Computed values

crystal & symmetry & case & functional & remark & surface energy [J/m2] \\
\hline
monoclinic Sn$_2$CuPdLa (100) & P2$_1$/m & 9.1 Å thick layer & PBEsol & - & 1.10 \\
Mn2TiSe4 & Cm & (010) surface, 8.7 Å film & HSE06 & doubtful: it includes the strain energy of another functional's geometry & 0.34 \\
tetragonal PtRhMo (110) & I4mm & 7.7 Å thick layer & MACE-MPA-0 (machine-learned potential) & - & 2.51 \\
rhombohedral ordered GaP$_{0.5}$As$_{0.5}$ (0001) & R-3m & 13.0 Å thick layer & r2SCAN & - & 1.51 \\
tetragonal Ru$_2$Ti$_3$ (110) & P4/mmm & 4.3 Å thick layer & MACE-MPA-0 (machine-learned potential) & - & 2.09 \\
orthorhombic Sn$_2$Lu (001) & Cmcm & 4.3 Å thick layer & BEEF-vdW & doubtful: it includes the strain energy of another functional's geometry & 0.76 \\
tetragonal AgNiCaGe (100) & P4/nmm & 3.9 Å thick layer & HSE06 & doubtful: it includes the strain energy of another functional's geometry & 0.89 \\
monoclinic CrSrBaO$_4$ (010) & P2$_1$/m & 5.8 Å thick layer & PBEsol & - & 0.50 \\
rhombohedral Zr$_2$C (dizirconium carbide) & R-3m & (11-20) face, 5.0 Å thick layer & SevenNet-l3i5 (machine-learned potential) & - & 1.82 \\
rhombohedral Cu$_2$NiCo (11-20) & R-3m & 7.4 Å thick layer & HSE06 & doubtful: it includes the strain energy of another functional's geometry & 1.72 \\
NaFeF3 & Pnma & (100) surface, 11.3 Å film & HSE06 & - & 0.46 \\
triclinic Bi$_2$HgSn$_2$ (100) & P-1 & 8.8 Å thick layer & HSE06 & doubtful: it includes the strain energy of another functional's geometry & 0.27 \\
monoclinic Sc$_3$AsTe (010) & P2$_1$/m & 3.9 Å thick layer & LDA & doubtful: it includes the strain energy of another functional's geometry & 1.25 \\
orthorhombic MgSrGe$_3$ (110) & Cmcm & 8.5 Å thick layer & optB88-vdW & doubtful: it includes the strain energy of another functional's geometry & 0.95 \\
SmScO3 & Pnma & (100) surface, 5.7 Å film & PET-OMat-S (machine-learned potential) & - & 1.14 \\
monoclinic InSb$_3$Se$_6$ (010) & P2$_1$/m & 4.1 Å thick layer & N12 & doubtful: it includes the strain energy of another functional's geometry & 0.05 \\
rhombohedral TiMgN$_2$ (11-20) & R-3m & 10.5 Å thick layer & HISS & doubtful: it includes the strain energy of another functional's geometry & 2.80 \\
hexagonal RbFr$_2$Sb (0001) & P6$_3$/mmc & 12.0 Å thick layer & PBEsol & - & 0.12 \\
tetragonal UBi$_2$ (uranium dibismuthide) & P4/nmm & (100) face, 4.4 Å thick layer & LDA & not the ground state; doubtful: it includes the strain energy of another functional's geometry & 1.00 \\
tetragonal Al$_2$Cu$_2$Co (110) & I4mm & 4.2 Å thick layer & r2SCAN & - & 1.37 \\
tetragonal NiCoFeMn (100) & I-4m2 & 5.2 Å thick layer & MEAM (force field) & - & 2.00 \\
tetragonal Ga$_3$RhSr (100) & I4mm & 13.0 Å thick layer & r2SCAN & doubtful: the cell's symmetry or starting geometry may have kept it from a lower structure & 1.00 \\
monoclinic Pd$_5$Se (100) & C2/m & 11.5 Å thick layer & r2SCAN & - & 1.10 \\
trigonal Al$_3$Cu$_2$Ta$_3$ (11-20) & P3m1 & 8.7 Å thick layer & PET-OMAD-S (machine-learned potential) & - & 1.71 \\